| Formula | Symmetry | Method | Remark | Electron band mass [mₑ] |
|---|---|---|---|---|
| Mg6TiO8 | No. 225 | mBJ | doubtful | 4.73 |
| Ag3TlBi2O6 | C2/m | r2SCAN+D4 | - | 0.73 |